Calculated properties

## monoclinic SbIO2F4 [No. 5]
r2SCAN+D4 results
ΔH_f: -1.7 eV per atom

## orthorhombic Sr2GaPb [No. 38]
r2SCAN meta-GGA results
ΔH_f: -0.6 eV per atom